First-principles data

When CoCuP (P4/nmm, no. 129) is calculated with r2SCAN, the 3d-projected electron count per Co site in the occupied bands is 8.0, the occupied Co 3d band center relative to the Fermi level is -2.55 eV, the 3d-projected electron count per Cu site in the occupied bands is 9.7, the occupied Cu 3d band center relative to the Fermi level is -3.46 eV, the 3p-projected electron count per P site in the occupied bands is 3.9 and the occupied P 3p band center relative to the Fermi level is -5.46 eV.

We ran r2SCAN+rVV10 on C10H14Cl2N2O2Pd (P-1, no. 2) and found that its 2p-projected electron count per N site in the occupied bands is 3.3, its normalized first moment of the occupied N 2p projected density of states about the VBM is -5.19 eV, its 1s-projected electron count per H site in the occupied bands is 0.6, its normalized first moment of the occupied H 1s projected density of states about the VBM is -5.06 eV, its 4d-projected electron count per Pd site in the occupied bands is 8.7 and its normalized first moment of the occupied Pd 4d projected density of states about the VBM is -1.72 eV.

We ran r2SCAN on CaMg6Zn6 (Immm, no. 71) and found that its 3d-projected electron count per Zn site in the occupied bands is 10 and its occupied Zn 3d band center relative to the Fermi level is -7.61 eV.

When Ru2NbIn (Fm-3m, no. 225) is calculated with r2SCAN, the 5p-projected electron count per In site in the occupied bands is 2.2 and the occupied In 5p band center relative to the Fermi level is -3.95 eV.

When Mg4SnGe (R-3m) is calculated with r2SCAN, the 5s-projected electron count per Sn site in the occupied bands is 1.7, the normalized first moment of the occupied Sn 5s projected density of states about the VBM is -7.83 eV, the 5p-projected electron count per Sn site in the occupied bands is 4.7, the normalized first moment of the occupied Sn 5p projected density of states about the VBM is -2.37 eV, the 4s-projected electron count per Ge site in the occupied bands is 1.7 and the normalized first moment of the occupied Ge 4s projected density of states about the VBM is -8.87 eV.

When Er2V2O7 (Fd-3m) is calculated with r2SCAN+U, the 5d-projected electron count per Er site in the occupied bands is 1.1, the normalized first moment of the occupied Er 5d projected density of states about the VBM is -4.25 eV, the 3d-projected electron count per V site in the occupied bands is 2.9, the normalized first moment of the occupied V 3d projected density of states about the VBM is -3.44 eV, the 2p-projected electron count per O site in the occupied bands is 4.9 and the normalized first moment of the occupied O 2p projected density of states about the VBM is -3.56 eV.

We ran r2SCAN on Mn2Pd3Ge (C2/m, no. 12) and found that its 3d-projected electron count per Mn site in the occupied bands is 5.4, its occupied Mn 3d band center relative to the Fermi level is -3.57 eV, its 4d-projected electron count per Pd site in the occupied bands is 9.4, its occupied Pd 4d band center relative to the Fermi level is -3.63 eV, its 4s-projected electron count per Ge site in the occupied bands is 1.5 and its occupied Ge 4s band center relative to the Fermi level is -9.29 eV.

We ran r2SCAN on RbScSiO4 (P21/m) and found that its 2p-projected electron count per O site in the occupied bands is 5.1 and its normalized first moment of the occupied O 2p projected density of states about the VBM is -2.13 eV.

When Ba3Zn2In2Ge4 (P-3m1, no. 164) is calculated with r2SCAN, the 5p-projected electron count per In site in the occupied bands is 1.9, the occupied In 5p band center relative to the Fermi level is -4.15 eV, the 4s-projected electron count per Ge site in the occupied bands is 1.6, the occupied Ge 4s band center relative to the Fermi level is -8.14 eV, the 4p-projected electron count per Ge site in the occupied bands is 3.8 and the occupied Ge 4p band center relative to the Fermi level is -2.10 eV.

When NH4FrF2 (Pnma) is calculated with r2SCAN, the 2p-projected electron count per N site in the occupied bands is 4.3, the normalized first moment of the occupied N 2p projected density of states about the VBM is -5.32 eV, the 1s-projected electron count per H site in the occupied bands is 0.4, the normalized first moment of the occupied H 1s projected density of states about the VBM is -5.64 eV, the 2p-projected electron count per F site in the occupied bands is 5.8 and the normalized first moment of the occupied F 2p projected density of states about the VBM is -0.50 eV.

We ran r2SCAN+rVV10 on C9H9BrO (P21/c) and found that its 2p-projected electron count per C site in the occupied bands is 2.8, its normalized first moment of the occupied C 2p projected density of states about the VBM is -4.33 eV, its 1s-projected electron count per H site in the occupied bands is 0.6, its normalized first moment of the occupied H 1s projected density of states about the VBM is -5.27 eV, its 2p-projected electron count per O site in the occupied bands is 4.7 and its normalized first moment of the occupied O 2p projected density of states about the VBM is -3.88 eV.

When PdZn4 (Cmmm) is calculated with r2SCAN, the 4d-projected electron count per Pd site in the occupied bands is 9.6, the occupied Pd 4d band center relative to the Fermi level is -3.34 eV, the 3d-projected electron count per Zn site in the occupied bands is 10 and the occupied Zn 3d band center relative to the Fermi level is -7.83 eV.

When Sc4RuPt3 (P4/mmm) is calculated with r2SCAN, the 3d-projected electron count per Sc site in the occupied bands is 1.8, the occupied Sc 3d band center relative to the Fermi level is -2.83 eV, the 4d-projected electron count per Ru site in the occupied bands is 7.5, the occupied Ru 4d band center relative to the Fermi level is -2.11 eV, the 5d-projected electron count per Pt site in the occupied bands is 9.0 and the occupied Pt 5d band center relative to the Fermi level is -3.87 eV.

We ran r2SCAN on Ir2NiGa (Fm-3m, no. 225) and found that its 4p-projected electron count per Ga site in the occupied bands is 2.4 and its occupied Ga 4p band center relative to the Fermi level is -4.90 eV.

When La5Ir2Cu (I4/mcm, no. 140) is calculated with r2SCAN, the 3d-projected electron count per Cu site in the occupied bands is 9.7 and the occupied Cu 3d band center relative to the Fermi level is -2.74 eV.

We ran r2SCAN on SrHfP2 (R3m, no. 160) and found that its 5d-projected electron count per Hf site in the occupied bands is 2.7, its 3p-projected electron count per P site in the occupied bands is 4.3 and its occupied P 3p band center relative to the Fermi level is -2.48 eV.